r²SCAN+rVV10 gives (NO2)IrF6 [Cmmm] a magnetization M of 0.00 μ_B/atom. r²SCAN+rVV10 predicts that Ba2Ir [P63/mmc] has a magnetization M of 0.00 μ_B/atom. r2SCAN gives NaSbO2 [C2/c] a magnetization M of 0.00 μ_B/atom. r2SCAN gives FeBe2 [P63/mmc] a magnetization M of 0.72 μ_B/atom. r²SCAN+rVV10 predicts that BaNd5Te8 [I-4] (remark: 4f moments left out) has a magnetization M of 0.00 μ_B/atom. r2SCAN gives K2AgSbO4 [P4/mmm] a magnetization M of 0.00 μ_B/atom. r2SCAN predicts that Ba2Ca2Cu3O8 [I4/mmm] has a magnetization M of 0.00 μ_B/atom. r²SCAN+rVV10 gives AgCuGaBS4 [I-4] a magnetization M of 0.00 μ_B/atom.